First-principles data

At the hybrid DFT (HSE06) level, Ta on the Al site in α-aluminum(III) oxide [R-3c] (charge -1, spin 3/2, about C3 symmetry, nucleus: Al with 6 O at 1.81 to 1.98 Å, 3.55 Å from the atom with the most spin, mean of 3 alike) (remark: the isotropic part lacks core polarization) shows a ²⁷Al isotropic hyperfine coupling constant of 8.08 MHz and a ²⁷Al anisotropic hyperfine constant b (A∥ = a + 2b) of 0.57 MHz.
At the DD-PBE0 on HSE06 geometries level, Os on the Al site in wurtzite aluminium nitride [P63mc] (charge +3, spin 1, about C3v symmetry, nucleus: Al with 4 N at 1.85 to 2.00 Å, 3.21 Å from the atom with the most spin, mean of 6 alike) (remark: the isotropic part lacks core polarization) shows a ²⁷Al isotropic hyperfine coupling constant of 6.02 MHz and a ²⁷Al anisotropic hyperfine constant b (A∥ = a + 2b) of 1.39 MHz.